## Cs2LiInI4 [P2/m]
r2SCAN results
mean electron effective mass: 0.57 electron masses

## trigonal Sb5AlN3P3 [P3m1, no. 156]
LAK results
remark: doubtful: the gap is so narrow that the bands may be inverted
mean electron effective mass: 0.40 electron masses